| crystal | space group | method | ΔE_mix vs. I41md NbN and I41md NbAs [meV atom⁻¹] |
|---|---|---|---|
| Nb₄AsN₃ | C2 | r2SCAN | 387.5 |